Computed values

We ran r²SCAN+D3(BJ) on monoclinic ZrNbSn2Te7Se in Pm and found that its mean separation ⟨d⟩ between tellurium and its 3 closest neighbors is 2.915 Å and its mean separation ⟨d⟩ between selenium and its 3 closest neighbors is 2.776 Å. When the (010) surface of LaZn2GaGe in Imm2 (4.3 Å film) is calculated with HSE06 hybrid DFT, the WF is 4.22 eV. We ran DFT (PBEsol) on monoclinic CuAu3Ag6 in C2 and found that its formation energy is -0.02 eV/atom. When Li substituting for Ag (LiAg) (site 2 of 2) in tetragonal AuAg2GeSe4 in I-4 (site fraction 1/8) is calculated with AM05 (remark: doubtful: it includes the strain energy of another functional's geometry), the substitution energy is -1.85 eV. We ran DFT (PBEsol) on Pd substituting for Co (PdCo) in hexagonal WMoIr3Co3 in P-6m2 (site fraction 1/9) and found that its substitution energy is 0.24 eV. When a neutral Al-on-Mn antisite in CaMn4Al8 in I4/mmm (26-atom cell) is calculated with DFT-LDA (remark: not the ground state; doubtful), the D(E) averaged from about 0.4 eV below to about 0.4 eV above EF is 0.667 states/eV per atom. When Co4GaSe8 in F-43m is calculated with BLYP, the D(E) averaged from about 0.4 eV below to about 0.4 eV above EF is 0.614 states/eV per atom. We ran r²SCAN+SOC on monoclinic Be5Zn5S8Te2 in Cm and found that its calculated maximum bandgap in the neighbourhood of the Fermi energy is 1.503 eV and its calculated gap between the highest occupied and lowest unoccupied levels is 1.503 eV. We ran r²SCAN+SOC on the (110) surface of MgCdSSe in P4/mmm (8.2 Å film) (remark: doubtful: it includes the strain energy of another functional's geometry) and found that its surface formation energy is 0.34 J m⁻². We ran r2SCAN meta-GGA on trigonal SrLaCu2As2 in P-3m1 and found that its formation energy is -1.01 eV/atom. When a neutral Zr vacancy (next to 1 Sc, 12 Zn and 3 Zr) in ScZr3Zn8 in P3m1 (36-atom cell, from the pure elements) is calculated with MACE-MPA-0 (machine-learned potential), the E_f is 1.68 eV. When a sheet of InGaSe3 in P21/m (1 layer) is calculated with rVV10 (remark: doubtful), the electron affinity (EA) is 4.83 eV. We ran HSE12s on orthorhombic Ra2PdO3(001) in Immm (thickness t = 13.5 Å) and found that its calculated bandgap energy is 2.05 eV. We ran HSE06 hybrid DFT on neutral Ne in an interstitial position (Ne_{i}) in rhombohedral ScAsO3 in R3m (35-atom cell, chemical potentials of the pure elements) (remark: doubtful: it includes the strain energy of another functional's geometry) and found that its E_f is 0.92 eV. We ran PBEsol+DMFT on tetragonal FeGa2Se4 in I-42m and found that its maximum long-time d-shell magnetic moment in the paramagnetic phase is 3.272 μ_B and its maximum instantaneous local moment of a d shell is 3.351 μ_B. When trigonal ZrNi3Zn2(10-10) in P-3m1 (thickness t = 3.6 Å) is calculated with r2SCAN meta-GGA, the D(E) averaged from about 0.2 eV below to about 0.2 eV above EF is 0.404 states/eV per atom. We ran HSEsol on monoclinic Ti3MoS4Se2Te2 in Cm and found that its calculated bandgap energy is 0.25 eV. We ran r2SCAN meta-GGA on WRuCu2 in P4/mmm and found that its V/N is 13.2 A^3/atom. We ran HSE06 hybrid DFT on I substituting for Se (ISe) (site 2 of 2) in monoclinic Ag2CdSnSSe3 in Cm (site fraction 1/12) (remark: doubtful: a missing or small moment may come from starting with too little spin, or none) and found that its substitution energy is 0.87 eV. When monoclinic Zr4Pt4SnGeSi2 in Pm is calculated with r²SCAN0, the calculated bandgap energy is 2.33 eV. We ran r2SCAN meta-GGA on C in Fd-3m and found that its photon energy at which the absorption coefficient reaches 10 μm⁻¹ is 5.907 eV, its optical reflectance for 589 nm light is 16.82 %, its 589 nm refractive index is 2.391, its k at 589 nm is 0.000, its 193 nm refractive index is 2.885 and its k at 193 nm is 0.283. Experimentally, C (Fd-3m) has a refractive index of 2.38 (diamond, 295 K, at 3 GHz). We ran N12 on trigonal Nb6SnS8 in P-3 and found that its D(E) averaged from about 0.4 eV below to about 0.4 eV above EF is 0.334 states/eV per atom. We ran HSE06 hybrid DFT on rhombohedral MgCdHg3S5(11-20) in R3m (thickness t = 6.2 Å) and found that its calculated Eg^dir is 2.243 eV. We ran DFT (PBEsol) on Mn3Zn2Ga2 in C2/m and found that its D(E) averaged from about 0.2 eV below to about 0.2 eV above EF is 0.660 states/eV per atom, its spin polarization near the Fermi level is -22.09 %, its Voigt–Reuss–Hill shear modulus is 44.74 GPa, its E_VRH is 118.5 GPa, its largest atomic spin magnetic moment is 2.806 μ_B and its Poisson's ratio νH in the Hill approximation is 0.324. We ran N12 on tetragonal Hf5CN4(110) in I4/mmm (thickness t = 9.0 Å) and found that its D(E) averaged from about 0.2 eV below to about 0.2 eV above EF is 0.261 states/eV per atom. When monoclinic RuFeIr3 in C2/m is calculated with PET-OMat-S (machine-learned potential), the V/N is 13.8 A^3/atom. When Ti substituting for Zr (TiZr) in hexagonal HfZrB4 in P6/mmm (site fraction 1/4) is calculated with r2SCAN meta-GGA, the a-axis lattice constant is 3.134 Å, the c-axis length is 6.972 Å, the average bond length at the dopant site (12 nearest neighbors) is 2.502 Å and the relative variation of the volume per atom is -1.923 %. We ran r2SCAN meta-GGA on rhombohedral KLi2AsBr6(10-10) in R-3 (thickness t = 7.7 Å) (remark: doubtful: it includes the strain energy of another functional's geometry) and found that its surface formation energy is 0.17 J m⁻². We ran HSE06 hybrid DFT on monoclinic Sr2FeTaO6(010) in P21/c (thickness t = 11.2 Å) (remark: not the ground state) and found that its electron affinity (EA) is 3.43 eV. When Br substituting for O (BrO) in α-Ga2O3 (site fraction 1/24) is calculated with MACE-MPA-0 (machine-learned potential), the substitution energy is 5.06 eV. When a sheet of ZrNCl is calculated with optB88-vdW, the electron affinity (EA) is 4.77 eV. When CuAs7PS7Br in P21/c is calculated with HSE06+D3(BJ), the formation energy is -0.25 eV/atom.